DFT results

When the (11-20) surface of AlGaAs2 (P3m1) (8.0 Å film) is calculated with HSE06@PBE, the EA is 3.7 eV.
We ran PBE0@PBE on the (100) surface of ordered MgSe0.4Te0.6 (No. 12) (4.6 Å film) and found that its EA is 3.3 eV.
When the (11-20) surface of Br1 Cd2 Cl1 H2 O2 (No. 156) (3.7 Å film) is calculated with DFT-PBEsol, the EA is 4.0 eV.
When V_Al^0 in a sheet of magnesium aluminium hydride (44-atom cell) is calculated with HSE06@PBE (remark: doubtful), the EA is 4.0 eV.